First-principles data

We ran rev-vdW-DF2 on a Cp adlayer on silicon-terminated Mo3Si(110) (2.03 nm² of surface per periodic cell) (remark: not checked against measurements) and found that its adlayer formation energy per adsorbate at 0.5/nm², with gaseous CH4 and H2 as reference states is 5.15 eV, its adlayer formation energy per adsorbate at 1.5/nm², with gaseous CH4 and H2 as reference states is 5.18 eV, its adlayer formation energy per adsorbate at 2.0/nm², with gaseous CH4 and H2 as reference states is 5.18 eV, its adlayer formation energy per adsorbate at 2.5/nm², with gaseous CH4 and H2 as reference states is 5.22 eV, its adlayer formation energy per adsorbate at 3.0/nm², with gaseous CH4 and H2 as reference states is 5.30 eV and its adlayer formation energy per adsorbate at 3.4/nm², with gaseous CH4 and H2 as reference states is 5.38 eV.